Formula & Space group & Case & Method & Result \\
\hline
PtSnF6 & R-3 & - & r²SCAN & atomic volume 14.3 Å³ per atom \\
LaPt2Tl & P63/mmc, no. 194 & - & r²SCAN & magnetic moment 0.00 Bohr magnetons per atom \\
O4PdW & C2/c, no. 15 & - & r²SCAN & G-modulus 39 GPa; elastic modulus (E) 97 GPa \\
Br4LiSc & P2, no. 3 & - & r2SCAN+rVV10 & magnetic moment 0.00 Bohr magnetons per atom \\
BaGdF5 (barium gadolinium fluoride) & C2/c, no. 15 & - & PBE & atomic volume 15.9 Å³ per atom \\
cesium silver indium chloride double perovskite & Fm-3m, no. 225 & - & PBE & theoretical band gap 1.04 eV \\
BO5SiY & P31, no. 144 & - & r²SCAN & theoretical Eg (direct) 6.10 eV \\
PaSbTe & I4/mmm, no. 139 & non-spin-polarized & r2SCAN+rVV10 & G-modulus 42.3 GPa; elastic modulus (E) 108 GPa \\